DFT results

Within PBE, C15 LaPt2 (Fd-3m) is found to have an E_form of -1.1 eV per atom. Within WC, ZrSiC2 (P3m1) is found to have an E_form of 0.0 eV per atom. HfSiC2 (P3m1, #156) was studied in PBEsol, where its E_form equals -0.1 eV per atom. Within SevenNet-l3i5 (machine-learned potential), GaAuPdSn (P3m1, #156) is found to have an E_form of -0.3 eV per atom. Within PBE, Y3TiN4 (Pm-3m) is found to have an E_form of -1.6 eV per atom. CaCuSb (P6_3/mmc, #194) was studied in LDA, where its E_form equals -0.7 eV per atom. Within PET-OMAD-S (machine-learned potential), InB3N4 (P-43m, #215) is found to have an E_form of -0.3 eV per atom. Within PET-OMAD-S (machine-learned potential), KPbAs (P63/mmc) is found to have an E_form of -0.1 eV per atom.